DFT results

When an O dangling bond (backed by two Al) with F in place of the O near the interface of amorphous Al2O3 on monolayer MoS2 (2.1 Å into the amorphous Al2O3 from interface 2) is calculated with HSE06+D3(BJ) (remark: one site in one model), the total spin magnetic moment (q = 0) is 0.00 μB, the F–Al bond length, the shortest bond of the F atom, in charge state 0 is 1.680 Å and the Q(F) from IAO analysis, charge state 0 is -0.59 e. We ran DD-RSH-CAM on an Ar<sub>i</sub> center in zinc-blende AlP (F-43m) and found that its nearest-neighbor Ar-Al distance (charge state 0) is 2.50 Å. When Zr on Si's site next to interstitial Na in alpha-quartz SiO2 (P3221) (charge 0, spin 1/2, about C1 symmetry, nucleus: Na with 6 O at 2.14 to 2.47 Å, part of the defect, 3.16 Å from the atom with the most spin) is calculated with HSE06 (remark: this charge is never the stable one; the isotropic part lacks core polarization), the isotropic ²³Na HFCC is 10.0 MHz and the axial component (A∥ − A<sub>iso</sub>)/2 of the sodium-23 hyperfine tensor is 0.56 MHz. We ran r²SCAN on a nearest-neighbor Mg<sub>C</sub>–Vac<sub>C</sub> pair in diamond (C) (net spin 2 μB at charge -2 and 1 μB at charge -3) (remark: an unsure charge correction; such energies were too low in their lab check) and found that its vertical optical emission energy, conduction band to defect, charge -2 before capture is 0.55 eV, its vertical optical transition energy for electron ionization at q = -3 is 0.59 eV, its vertical emission energy for recombination of a valence band hole with the defect in charge state -3 is 3.76 eV and its vertical photoionization energy for hole emission from charge state -2 is 3.81 eV.